Relaxed structures from a DFT study of Ir on Zr's site in ZrO2 (P21/c)

They can include metastable forms, forms that only their symmetry keeps from distorting, and reference structures, such as a clean host or a free molecule. Many lattices were held, and may come from another functional. Learned potentials proposed many of the starting structures, and made any amorphous part.

A supercell with the defect (1 Ir, 96 O and 47 Zr atoms, charge +2, net moment 1 μB), relaxed in HSE06:
144
Lattice="-4.2917 -10.4497 -5.2508 4.2917 -10.4497 5.2508 -11.1685 5.2249 5.2802" pbc="T T T"
Zr -3.384 -10.212 -3.713
O -4.945 -9.093 -2.759
O -4.476 -11.794 -2.549
O -4.498 -6.548 -2.487
O -2.612 -14.777 -1.836
O -7.76 -9.545 -1.834
O -2.618 -9.535 -1.843
O -2.595 -4.265 -1.85
Zr -6.061 -10.665 -1.526
Zr -6.076 -5.454 -1.506
Zr -3.808 -13.286 -1.096
Zr -8.971 -8.062 -1.085
Zr -3.815 -8.046 -1.089
O -2.124 -17.37 -0.777
O -7.256 -12.154 -0.78
O -2.097 -12.164 -0.79
O -12.421 -6.932 -0.76
O -7.271 -6.93 -0.762
O -2.109 -6.912 -0.773
O -0.305 -19.712 -0.181
O -5.373 -14.415 -0.113
O -0.215 -14.414 -0.124
O -10.539 -9.178 -0.102
O -5.368 -9.178 -0.121
O -0.232 -9.177 -0.117
O -10.544 -3.951 -0.105
O -5.365 -3.949 -0.125
O -0.23 -3.924 -0.127
O -4.916 -11.72 0.114
O -10.086 -6.494 0.146
O -4.935 -6.49 0.146
O -3.043 -13.964 0.79
O -8.198 -8.752 0.796
O -3.027 -8.734 0.794
O -13.411 -3.491 0.811
O -8.193 -3.529 0.792
O -3.029 -3.467 0.752
Zr -1.365 -18.056 1.114
Zr -6.484 -12.835 1.108
Zr -1.349 -12.839 1.1
Zr -11.641 -7.612 1.129
Zr -6.498 -7.615 1.124
Zr -1.333 -7.604 1.105
Zr -11.655 -2.385 1.119
Zr -6.497 -2.394 1.118
Zr -1.337 -2.401 1.124
Zr 0.901 -15.46 1.525
Zr -4.25 -15.449 1.537
Zr -9.395 -10.23 1.536
Zr -4.239 -10.223 1.528
Zr 0.89 -10.242 1.515
Zr -9.4 -5 1.545
Zr -4.24 -4.994 1.535
Zr 0.905 -5.004 1.534
Zr -4.251 0.215 1.537
O -2.517 -11.337 1.844
O -2.537 -6.112 1.839
O -2.533 -0.905 1.828
O -2.546 -16.584 1.856
O -7.694 -11.36 1.858
O -12.864 -6.119 1.854
O -7.709 -6.148 1.887
O -7.695 -0.92 1.87
O -5.814 -14.334 2.513
O -0.658 -14.321 2.513
O -10.967 -9.127 2.523
O -5.8 -9.106 2.516
O -0.534 -9.107 2.537
O -10.974 -3.882 2.522
O -5.812 -3.882 2.517
O -0.658 -3.873 2.507
O -5.811 1.335 2.521
O -5.37 -17.016 2.758
O -10.528 -11.855 2.759
O -5.351 -11.79 2.756
O -0.186 -11.785 2.758
O -10.531 -6.575 2.777
O -5.36 -6.554 2.778
O -0.215 -6.559 2.759
O -10.523 -1.342 2.774
O -5.354 -1.341 2.762
O -8.629 -14.759 3.415
O -3.477 -14.766 3.414
O -8.627 -9.537 3.431
O -3.455 -9.529 3.412
O -8.632 -4.31 3.431
O -3.468 -4.303 3.403
O -8.624 0.887 3.441
O 1.859 -9.586 3.47
Zr -6.922 -15.896 3.746
Zr -12.073 -10.677 3.746
Zr -6.929 -10.681 3.736
Zr -1.777 -10.673 3.746
Zr -12.085 -5.44 3.748
Zr -1.778 -5.443 3.736
Zr -6.93 -5.441 3.755
Zr -12.081 -0.215 3.756
Zr -6.913 -0.232 3.754
Zr 0.433 -13.289 4.126
Zr -9.84 -13.305 4.172
Zr -4.681 -13.287 4.162
Zr -9.834 -8.064 4.173
Zr -4.669 -8.057 4.161
Zr 0.478 -8.02 4.196
Zr -9.84 -2.834 4.171
Zr -4.674 -2.827 4.166
Zr -9.796 2.36 4.176
O 2.266 -12.044 4.431
O -8.139 -12.164 4.485
O -2.97 -12.153 4.481
O -2.972 -6.924 4.486
O -8.134 -1.718 4.508
O -8.157 -6.888 4.551
O -6.251 -9.174 5.145
O -1.09 -9.183 5.137
O -6.242 -3.953 5.17
O -11.008 4.049 5.253
O -10.958 -11.75 5.403
O -5.8 -11.721 5.392
O -0.623 -11.727 5.377
O -10.932 -6.484 5.42
O -5.79 -6.51 5.427
O -0.62 -6.519 5.377
O -10.944 -1.259 5.407
O -5.796 -1.273 5.392
O -3.906 -8.756 6.049
O 1.232 -8.732 6.04
O -3.901 -3.521 6.047
O -9.061 -8.73 6.068
O -9.064 -3.553 6.082
O -9.089 1.738 6.068
Zr -7.338 -7.668 6.353
Zr -2.205 -7.629 6.37
Zr -7.379 -2.403 6.369
Zr -5.095 -10.246 6.792
Zr -5.088 -4.997 6.791
O -8.56 -11.341 7.123
O -3.431 -6.156 7.12
O -8.562 -0.906 7.114
O -8.51 -6.13 7.265
O -6.639 -9.09 7.773
O -6.75 -3.993 7.841
O -6.286 -6.518 8.081
Ir -7.773 -5.466 8.963
